Calculated properties

scalar-relativistic r²SCAN gives a neutral B atom interacting with a neutral C atom in vacuum (putative electronic ground state) a highest occupied orbital energy (0.6 Å apart) of -6.20 eV, a highest occupied orbital energy (0.7 Å apart) of -6.65 eV, a highest occupied orbital energy (0.8 Å apart) of -7.15 eV, a highest occupied orbital energy (0.9 Å apart) of -7.49 eV, a highest occupied orbital energy (1 Å apart) of -7.15 eV and a highest occupied orbital energy (1.1 Å apart) of -6.94 eV.
HSE gives P on O's site in monoclinic HfO2 [P21/c] (on the O site with 3 Hf neighbours at a mean 2.08 Å, net spin 0 μB at charge +5 and 1 μB at charge +4, in a metastable form at charge +4) (remark: it has rearranged away from the named sites; one charge is never the lowest (negative U); such barriers missed their lab check, and real ones can be far lower) a classical capture barrier from the configuration-coordinate curves (electron capture at charge +5) of 1.00 eV and a Marcus capture barrier (electron capture at charge +5) of 0.08 eV.
r²SCAN predicts that an O atom (bonded to 1 In, 1 Ga and 1 Zn; 3.44 Å from the defect) at interstitial H (charge -1; as a hydroxyl; nearest metals Ga at 2.4 Å, In at 2.5 Å, In at 2.8 Å, In at 3.2 Å and Zn at 3.3 Å) in amorphous InGaZnO<sub>4</sub> generated with a cooling rate of 3 K/ps (remark: not checked against measurements; a learned potential made the glass; it may ionize in a larger cell; metals trap two of the electrons, and in HSE06 such forms are almost never as stable as charge +1; includes a lasting rearrangement of the glass; without the cell's charged background, about 0.2 eV higher per unit of positive charge; with the core hole its sign may differ) has an initial-state O 1s binding-energy shift (relative to its element's mean in the defect-free film) of -0.30 eV and an initial-state O 1s binding-energy shift (relative to the same atom without the defect) of 0.26 eV.
HSE06 ΔSCF on r²SCAN geometries gives a Zn atom (neighbours O at 1.87, 1.90, 2.00 and 2.11 Å; nearest metal In at 2.90 Å) in amorphous In-Ga-Zn oxide (In:Ga:Zn = 4:1:1) (defect-free, quenched sample 1) (remark: not checked against measurements; a learned potential made the glass) a core-level Zn 2p binding-energy shift (relative to its element's mean in the defect-free film) of 0.10 eV.
harmonic transition-state theory on optB88-vdW//rev-vdW-DF2 predicts that the reaction Rh(C2H4)2(Cp)* → Rh(C2H4)2* + (Cp)* on Si-terminated MnP-type RhSi(011) (axes b < a < c) (remark: the same calculation in rev-vdW-DF2 missed its lab check on barriers; DFT didn't follow the whole path; the saddle is mainly another motion than the bond's breaking) has a log10 of the forward rate constant in s⁻¹ (200 °C) of 8.1, a log10 of the forward rate constant in s⁻¹ (300 °C) of 9.0, a log10 of the forward rate constant in s⁻¹ (400 °C) of 9.7, a log10 of the backward rate constant in s⁻¹ (300 °C, per site at unit coverages) of -5.8 and a log10 of the reaction probability per collision from the gas (300 °C) of -0.4.
r²SCAN+rVV10 predicts that CF<sub>3</sub>COOH on hydroxylated α-cristobalite SiO<sub>2</sub>(101) with 4.9 Q3 silanols per nm² (adsorbed as the whole molecule, 0.61 per square nanometre) has a shortest hydrogen bond (O-H···O, from the adsorbate's H to the acceptor) of 1.59 Å, a largest change in O-H bond length on adsorption of 0.041 Å, a largest change in C-O bond length on adsorption of -0.039 Å and a largest change in C-F bond length on adsorption of 0.017 Å.
PBEsol ΔSCF on r²SCAN+rVV10 geometries predicts that a C atom (bonded to O and 2 C; one of 2 alike) of intact adsorbed acetylacetone (enol) on Ru(0001), with a quarter layer of O in hcp hollows (2×2) (coverage 0.99 per nm²) (remark: its lab check passed, but had no case like this) has a core-level C 1s binding energy (from the Fermi level, calibrated to one measured line) of 285.86 eV.
a collision-limit estimate on ωB97M(2)//PBE0-D3(BJ) predicts that the gas-phase reaction GaMe2(SiCl3) → GaMe2 + SiCl3 (remark: not checked against measurements) has a log10 of an upper bound on the high-pressure rate constant in s⁻¹ (200 °C) of -15.7, a log10 of an upper bound on the high-pressure rate constant in s⁻¹ (300 °C) of -9.8 and a log10 of an upper bound on the high-pressure rate constant in s⁻¹ (400 °C) of -5.6.
GGA-PBEsol predicts that a vacancy on N's site in β-Si3N4 [P63/m] (6h N site, charge +1) (remark: its small supercell probably lowers the symmetry; a lower structure may have been missed; this charge state may not be the stable one) has a distance from the vacant site to Si (the 2 nearest Si) of 1.72 Å and a distance from the vacant site to Si (the 3rd nearest Si) of 1.83 Å.
r²SCAN predicts that a Zn atom (bonded to 4 O; 3.83 Å from the defect) at an O vacancy holding two H (charge 0; as two H on metals; the missing O was bonded to 1 In, 1 Ga and 2 Zn; nearest metals Zn at 1.9 Å, Ga at 1.9 Å, Zn at 2.2 Å, In at 2.8 Å and Ga at 3.4 Å) in amorphous 3:1:2 indium-gallium-zinc oxide (remark: such values missed their lab check; a learned potential made the glass) has a quadrupole coupling C_Q of ⁶⁷Zn of 25.9 MHz and a field-gradient asymmetry η of 0.75.
ωB97M-V without VV10//ωB97X-D3(BJ) gives gaseous NbO(NH2) (name: amidooxoniobium) a dipole moment of 3.58 D.
PBE0-D3(BJ)//ωB97X-D3(BJ) gives the gas-phase dissociative electron attachment e⁻ + BH(OMe)2 → B(OMe)2 + H⁻ (remark: not checked against measurements) a thermochemical threshold energy at 0 K of 3.77 eV.
r²SCAN predicts that an O atom (bonded to 2 In and 2 Zn; 2.21 Å from the defect) at interstitial H (charge -1; as a hydroxyl; nearest metals Zn at 2.3 Å, Zn at 2.5 Å, Zn at 2.7 Å, In at 2.7 Å and In at 2.8 Å) in amorphous 4:2:3 indium-gallium-zinc oxide (remark: not checked against measurements; a learned potential made the glass; it may ionize in a larger cell; metals trap two of the electrons, and in HSE06 such forms are almost never as stable as charge +1; without the cell's charged background, about 0.2 eV higher per unit of positive charge; with the core hole its sign may differ) has an initial-state O 1s binding-energy shift (relative to its element's mean in the defect-free film) of -0.25 eV and an initial-state O 1s binding-energy shift (relative to the same atom without the defect) of 0.22 eV.
HSE06 + Boltzmann transport with a constant mean free path gives Ca<sub>2</sub>InN [Cmcm, no. 63] (r2SCAN-relaxed structure, a < c < b) (remark: not checked against measurements) a transverse orbital magnetoresistance Δρ/ρ (averaged over three axes, with field times mean free path at 100 T nm) of 1.9 %, a transverse orbital magnetoresistance Δρ/ρ (averaged over three axes, with field times mean free path at 1000 T nm) of 65 %, a longitudinal orbital magnetoresistance Δρ/ρ (averaged over three axes, with field times mean free path at 100 T nm) of 0.54 % and a longitudinal orbital magnetoresistance Δρ/ρ (averaged over three axes, with field times mean free path at 1000 T nm) of 14 %.
DD-PBE0 on r²SCAN geometries predicts that an extra Ir atom in hydrogenated amorphous silicon carbonitride (SiCN:H) with 39% H (charge +2, Fermi level at mid-gap, mean over cells' lowest sites) (remark: not checked against measurements; the glass is a bond-switching model; the glass settled further in some cells) has a solution energy (against a free Ir atom) of -2.07 eV.
r²SCAN+rVV10 gives Ce-doped monoclinic (P21/c) ZrO<sub>2</sub> with 6.25% of the cation sites substituted, the dopants filling adjacent cation planes in turn, normal to the polar phase's c axis (Zr<sub>30</sub>Ce<sub>2</sub>O<sub>64</sub> cell at its equilibrium lattice parameters) a monoclinic angle of 99.0 degrees and a volume per cation site of 35.50 Å³.
B3LYP-D4/C-PCM predicts that the reaction intermediate for cleavage of the In–O bond in In(OH)F(H<sub>2</sub>O)-OIn(OH)<sub>2</sub>(H<sub>2</sub>O) (In<sub>2</sub>O<sub>3</sub> cluster model) by HF in aqueous solution (3 further explicit waters, etchant at 1 mol/L, a path on which the metal first binds the new group; at this point: with the bond whole and a new group other than water on the metal) has a In-O distance (bond to the leaving group) of 2.188 Å.
HSE06 ΔSCF on r²SCAN+rVV10 geometries gives a Si atom (bonded to 4 C) of gaseous tetramethylsilane (SiMe4) (molecule in isolation) a core-level Si 2p3/2 binding energy (from the vacuum level, calibrated to one measured line) of 105.72 eV and a core-level Si 2p3/2 binding-energy shift (relative to Si bonded to 4 H in gaseous SiH4) of -1.38 eV.
RPBE + defect scattering theory gives a substitutional Ga impurity in W [Im-3m, no. 229] (remark: spin-orbit coupling would change it) a residual resistivity in the dilute limit of 8.58 μΩ cm per at.%.
GGA-PBEsol gives a 4-atom Pd cluster on clean beta-phase Mo<sub>2</sub>N(001) (minimum-energy piled-up or vertical arrangement) a shortest Pd-Pd distance within the cluster of 2.57 Å, a shortest distance to a surface N atom of 2.09 Å, a net Bader charge on the cluster of -0.85 e, a net Hirshfeld spin moment on the cluster of 0.0 μB and an adhesion energy against the free cluster frozen in this shape (positive if bound) of 8.09 eV.
HISS gives a substitutional Sb impurity next to a substitutional Au impurity in Si (N↑ − N↓ equivalent to 1 μB at q = +1 and 2 μB at q = 0) (remark: the spin is unsure; such values missed their lab check) an emission width at 0 K (electron capture at charge +1) of 0.12 eV.
GGA-PBEsol gives tetragonal (P42/nmc) HfO<sub>2</sub> co-doped with 6.25 at.% La and 3.12 at.% Mo (cation basis) (σ = 0, single SQS configuration, Hf<sub>29</sub>La<sub>2</sub>MoO<sub>64</sub>) (remark: the same calculation in r2SCAN+rVV10 missed its lab check; the tetragonal cell is distorted, and is tetragonal only on average) a mean static permittivity (at fixed strain) of 37.3, a lowest principal static permittivity (at fixed strain) of 24.4, a middle principal static permittivity (at fixed strain) of 38.1 and a highest principal static permittivity (at fixed strain) of 49.5.
HSE06//r²SCAN+rVV10 predicts that Si0.5Ge0.5(100), with OH on each dimer's Si and H on its Ge, on alternate sides of the row (in-plane supercell area: 1.23 nm2) (remark: one random arrangement of the alloy) has a highest occupied level of the slab's upper half (relative to vacuum) of -4.96 eV and a lowest unoccupied level of the slab's upper half (relative to vacuum) of -3.23 eV.
r²SCAN + transition-state theory with r²SCAN vibrations predicts that CoSi<sub>2</sub> [Fm-3m, no. 225] (0.2 at.% Co-rich) (remark: this method missed its lab check on diffusion in compounds; the vibrations may not be converged with the k-points; a lower path may exist) has a log10 of the net-transport (not tracer) diffusivity of Co in cm²/s at 100 °C of -39.6, a log10 of the net-transport (not tracer) diffusivity of Co in cm²/s at 300 °C of -27.0, a log10 of the net-transport (not tracer) diffusivity of Co in cm²/s at 400 °C of -23.5 and a prefactor of the net-transport (not tracer) diffusivity of Co of 0.0003 cm²/s.